orthorhombic Y3RuPt2InSn2 (#38) by DFT-r2SCAN → nearest neighbours (Ru–Sn) 2.72 Å, nearest neighbours (Ru–In) 2.80 Å, nearest neighbours (Pt–Sn) 2.87 Å, nearest neighbours (Y–Pt) 3.00 Å
monoclinic C7H12Cl6N6O6 (#5) by DFT-HSE06 → calculated least direct gap 5.49 eV, calculated band gap with spin-orbit coupling 5.45 eV
Sc3Co2Cu (P4/mmm) by DFT-r2SCAN → mean interband ε2 from 800 to 2500 nm 16
monoclinic Mg3In2Ga4 (#15) by DFT-r2SCAN → states at the Fermi level 0.35 per eV per atom